Calculated properties

We ran r2SCAN on MgPt6Ga8 (R-3) and found that its unscreened plasma frequency is 4.96 eV, its root-mean-square Fermi velocity is 8.55 ×10⁵ m/s, its ρ_0λ product is 18.1 ×10⁻¹⁶ Ω m², its minimum plasma energy ħω_p is 4.35 eV, its Drude plasma energy (maximum over directions) is 5.24 eV and its product of resistivity and electron mean free path along the most favourable axis is 16.7 ×10⁻¹⁶ Ω m².
When Cr2V2C3 (#12) is calculated with r2SCAN, the unscreened plasma frequency is 2.64 eV, the root-mean-square Fermi velocity is 1.95 ×10⁵ m/s, the ρ_0λ product is 15.6 ×10⁻¹⁶ Ω m², the minimum plasma energy ħω_p is 2.07 eV, the Drude plasma energy (maximum over directions) is 3.07 eV and the product of resistivity and electron mean free path along the most favourable axis is 12.0 ×10⁻¹⁶ Ω m².